DFT results

RPBE//r2SCAN+rVV10 run on clean (001) surface of anatase TiO2, etch step *Ti + *OH + HCl(g) → *Ti-Cl + H2O(g) (HCl turning OH into H2O; once the site has reacted with 1 HCl), 1.28 nm² cell (remark: not checked against measurements; other bonds change too; the surface is metastable, as it has a lower form) finished: reaction energy (from the separated reactants to the adsorbed products, before desorption) = -1.55 eV
HSE06 hybrid DFT run on B-Nb2O5 in C2/c, Re on Nb's site (remark: this charge state isn't settled) finished: distance from the Re atom to its nearest neighbour, O (charge -1) = 1.92 Å, displacement of the Re atom from the lattice site (charge -1) = 0.17 Å, distance from the Re atom to its nearest neighbour, O (charge -3) = 1.97 Å, displacement of the Re atom from the lattice site (charge -3) = 0.41 Å